At the GGA-PBEsol level, CuS (copper sulfide) [Cmcm] shows a N(E) within ~0.4 eV of EF of 0.296 states/eV per atom.